First-principles data

crystal  system  method  shortest bond from adsorbate P to surface Co [Å]  largest change in P-H bond length on adsorption [Å]
PH3 adsorbed on Co(0001), with a full layer of H in fcc hollows  coverage 1.19 per nm², intact  r2SCAN+rVV10  2.19  -0.006